Computed values

orthorhombic TiCo2Sn2 (space group Pmmn) was studied in DFT (r2SCAN) (remark: metallic, and in good metals electrons carry most of the heat), where its bulk modulus divided by modulus of rigidity equals 2.01, its longitudinal wave velocity equals 5.26 km s⁻¹, its transverse sound velocity equals 2.88 km s⁻¹, its average sound velocity equals 3.21 km s⁻¹, its Debye temp. equals 376 K and its κph,min equals 0.95 W/m-K.
hexagonal Tm6FeSb2 (space group P-62m) was studied in r²SCAN+rVV10 (remark: metallic, and in good metals electrons carry most of the heat), where its bulk modulus divided by modulus of rigidity equals 1.65, its longitudinal wave velocity equals 3.60 km s⁻¹, its transverse sound velocity equals 2.09 km s⁻¹, its average sound velocity equals 2.32 km s⁻¹, its Debye temp. equals 235 K and its κph,min equals 0.50 W/m-K.